r2SCAN predicts that MoNi2Ru (#119) has a calculated VBM–CBM gap of 0.00 eV. rSCAN gives Pb2ZrNbO6 (R3m) a V/N of 14.2 A^3/atom.